Simulation summary

At the r²SCAN+rVV10 level, oxammite ((NH₄)₂C₂O₄·H₂O) shows a net magnetic moment μ of 0.00 μB per atom.

According to r²SCAN+rVV10, Pd₂Se₃ [Pmmn] has a volume of 23.7 A^3/atom.

According to DFT-r2SCAN, a (11-20)-oriented surface of Al₄Cu₉Sr [R3c] has an electron work function of 3.55 eV.

According to DFT-r2SCAN, V₂ScO₄ [Cmmm] has a highest magnetic moment on any atom of 1.78 μB, a volume magnetization μ_0M of 0.00 T, an abs((N_↑ − N_↓)/(N_↑ + N_↓)) at E_F of 0.00 % and an energy gain of the FM state over the most stable alternative spin configuration of -169.1 meV per magnetic atom.